Calculated properties

Crystal; Space group; measured; Functional; Elastic tensor component C44 [GPa]; Voigt-Reuss-Hill Poisson ratio ν_VRH; Longitudinal sound speed in the polycrystalline material [km/s]; v_t (polycrystal) [km/s]; θ_D from elastic constants [K]
WC-type HfS; P-6m2; -; DFT (LDA); 168.9; 0.252; 5.508; 3.170; 413.5
Mn; Fm-3m; "Mn (A12, I-43m): longitudinal speed of sound 5560 m/s, transverse speed of sound 3280 m/s, or 3.28 km/s; Mn (cubic): Debye temperature 400 K; Mn (α, complex cubic, I-43m): Poisson's ratio 0.24"; DFT-PBEsol; 193.7; 0.303; 7.532; 4.007; 611.7